Within r²SCAN, CP2V6 (C2/m) is found to have a Vzz(C) of 0.24 ×10²¹ V/m², a η of the EFG at C of 0.22, a Vzz(P) of 2.10 ×10²¹ V/m² and a η of the EFG at P of 0.83.

LiCaInN2 (P21/c) was studied in r²SCAN, where its Vzz(Li) equals 0.31 ×10²¹ V/m², its η of the EFG at Li equals 0.64, its magnitude of the Li quadrupole coupling constant equals 0.304 MHz, its Li NQR frequency ν_NQR (highest line) equals 0.162 MHz, its Vzz(Ca) equals 1.60 ×10²¹ V/m² and its η of the EFG at Ca equals 0.68.

Within r²SCAN, C2K2O6Rb (R-3m) is found to have a Vzz(Rb) of -8.02 ×10²¹ V/m², a η of the EFG at Rb of 0.00, a magnitude of the Rb quadrupole coupling constant of 25.9 MHz, a Rb NQR frequency ν_NQR (highest line) of 13.0 MHz, a Vzz(K) of 1.10 ×10²¹ V/m² and a η of the EFG at K of 0.00.

Within r2SCAN+rVV10, Sb3Te (Pmm2) is found to have a Vzz(Te) of -6.79 ×10²¹ V/m² and a η of the EFG at Te of 0.77.

Within r²SCAN, CoPS (Pbca) is found to have a Vzz(Co) of -2.11 ×10²¹ V/m², a η of the EFG at Co of 0.08, a magnitude of the Co quadrupole coupling constant of 21.4 MHz, a Co NQR frequency ν_NQR (highest line) of 4.58 MHz, a Vzz(P) of 9.77 ×10²¹ V/m² and a η of the EFG at P of 0.16.

Cl6CoNaSc (P-31c) was studied in r2SCAN+U, where its Vzz(Cl) equals -7.32 ×10²¹ V/m², its η of the EFG at Cl equals 0.29, its magnitude of the Cl quadrupole coupling constant equals 14.5 MHz and its Cl NQR frequency ν_NQR (highest line) equals 7.32 MHz.

C5H9NO2 (P212121) was studied in r2SCAN+rVV10, where its Vzz(N) equals -5.41 ×10²¹ V/m², its η of the EFG at N equals 0.37, its magnitude of the N quadrupole coupling constant equals 2.67 MHz and its N NQR frequency ν_NQR (highest line) equals 2.25 MHz.

Within r2SCAN+rVV10, TlYTe2 (R-3m) is found to have a Vzz(Tl) of -3.22 ×10²¹ V/m², a η of the EFG at Tl of 0.00, a Vzz(Y) of -0.39 ×10²¹ V/m², a η of the EFG at Y of 0.00, a Vzz(Te) of 3.35 ×10²¹ V/m² and a η of the EFG at Te of 0.00.

Within r2SCAN+rVV10, InRb3Se3 (C2/m) is found to have a Vzz(In) of 10.4 ×10²¹ V/m², a η of the EFG at In of 0.63, a magnitude of the In quadrupole coupling constant of 194 MHz and an In NQR frequency ν_NQR (highest line) of 31.3 MHz.

Within r²SCAN, FePt4 (C2) is found to have a Vzz(Fe) of 1.62 ×10²¹ V/m² and a η of the EFG at Fe of 0.82.

C7H7IN2O3 (P-1) was studied in r2SCAN+rVV10, where its Vzz(I) equals 109 ×10²¹ V/m², its η of the EFG at I equals 0.04, its magnitude of the I quadrupole coupling constant equals 1820 MHz and its I NQR frequency ν_NQR (highest line) equals 546 MHz.

Within r²SCAN, Ca2Pt2Zn (C2/c) is found to have a Vzz(Ca) of 3.32 ×10²¹ V/m², a η of the EFG at Ca of 0.66, a magnitude of the Ca quadrupole coupling constant of 3.28 MHz, a Ca NQR frequency ν_NQR (highest line) of 0.671 MHz, a Vzz(Zn) of -7.90 ×10²¹ V/m² and a η of the EFG at Zn of 0.38.